Simulation summary

| Compound | Space group | Case | Functional | Remark | Result |
|---|---|---|---|---|---|
| 4H-SiC | - | scandium substitutional on silicon, 4H polytype, charge 0, spin 1/2, on the quasi-cubic site of Si, about Cs symmetry, nucleus: C with 3 Si at 1.83 to 1.84 Å and 1 Sc at 2.11 Å, 3.57 Å from the atom with the most spin, mean of 2 alike | PBEsol on HSE06 geometries | - | isotropic ¹³C hyperfine coupling constant 2.32 MHz; b(¹³C) (where A∥ = a + 2b) 5.34 MHz; net spin within the atom's Voronoi cell 0.052 electrons |
| Si2N2O | Cmc21 | C on N's site next to P on Si's site, charge -1, spin 1/2, about C1 symmetry, nucleus: C with 1 P at 1.71 Å and 2 Si at 1.77 Å, part of the defect, 1.71 Å from the atom with the most spin | HSE06 hybrid DFT | this charge is never the stable one | isotropic ¹³C hyperfine coupling constant 6.65 MHz; b(¹³C) (where A∥ = a + 2b) 1.74 MHz; net spin within the atom's Voronoi cell 0.017 electrons; s-orbital spin population in the atom's PAW sphere 0.001 electrons; p-orbital spin population in the atom's PAW sphere 0.005 electrons |
| cubic C | #227 | substitutional niobium, charge 0, spin 1/2, about D2d symmetry, nucleus: C with 3 C at 1.49 to 1.50 Å and 1 Nb at 1.89 Å, 1.89 Å from the atom with the most spin, mean of 4 alike | HSE06 hybrid DFT | - | isotropic ¹³C hyperfine coupling constant -12.6 MHz; b(¹³C) (where A∥ = a + 2b) -0.65 MHz; net spin within the atom's Voronoi cell 0.022 electrons; s-orbital spin population in the atom's PAW sphere -0.002 electrons; p-orbital spin population in the atom's PAW sphere -0.012 electrons |
| baddeleyite (ZrO2) | - | carbon substitutional on oxygen neighboring a lanthanum substitutional on zirconium, charge 0, spin 1/2, on the O site with 4 Zr at a mean 2.21 Å, about C1 symmetry, nucleus: C with 1 O at 1.39 Å, 3 Zr at 2.15 to 2.54 Å and 1 La at 2.57 Å, part of the defect and with the most spin | DD-PBE0 on HSE06 geometries | - | isotropic ¹³C hyperfine coupling constant 33.7 MHz; b(¹³C) (where A∥ = a + 2b) 53.1 MHz; net spin within the atom's Voronoi cell 0.578 electrons |
| α-Al2O3 | R-3c | C on O's site next to C on O's site, charge 0, spin 1, about C1 symmetry, nucleus: C with 1 C at 1.43 Å and 3 Al at 1.97 to 2.05 Å, part of the defect, 1.43 Å from the atom with the most spin | HSE06 hybrid DFT | - | isotropic ¹³C hyperfine coupling constant 2.93 MHz; b(¹³C) (where A∥ = a + 2b) -14.7 MHz; net spin within the atom's Voronoi cell 0.596 electrons; s-orbital spin population in the atom's PAW sphere 0.011 electrons; p-orbital spin population in the atom's PAW sphere 0.305 electrons |
| low quartz (SiO2) | - | carbon substitutional on oxygen neighboring a sulfur substitutional on oxygen, charge +1, spin 1/2, about C1 symmetry, nucleus: C with 1 S at 1.76 Å and 2 Si at 1.86 Å, part of the defect and with the most spin | DD-PBE0 on HSE06 geometries | - | isotropic ¹³C hyperfine coupling constant 97.0 MHz; b(¹³C) (where A∥ = a + 2b) 69.7 MHz; net spin within the atom's Voronoi cell 0.766 electrons |
| bixbyite In2O3 | #206 | carbon substitutional on oxygen neighboring a gallium substitutional on indium, charge +3, spin 1/2, on the In site with 6 O at a mean 2.19 Å, about C1 symmetry, nucleus: C with 2 O at 1.27 Å and 1 Ga at 1.91 Å, part of the defect, 4.35 Å from the atom with the most spin | DD-PBE0 on HSE06 geometries | probably depends on the cell's size | isotropic ¹³C hyperfine coupling constant 14.3 MHz; b(¹³C) (where A∥ = a + 2b) 2.63 MHz; net spin within the atom's Voronoi cell 0.024 electrons |
| zinc-blende InP | F-43m | C on P's site next to Cd on In's site, charge -1, spin 1/2, about C3v symmetry, nucleus: C with 3 In at 2.23 Å, part of the defect and with the most spin | DD-PBE0 on HSE06 geometries | - | isotropic ¹³C hyperfine coupling constant 62.0 MHz; b(¹³C) (where A∥ = a + 2b) 48.5 MHz; net spin within the atom's Voronoi cell 0.623 electrons |